First-principles data

1. Sc4CuC2Bi (P-6m2): r²SCAN magnetization M 0.10 μ_B/atom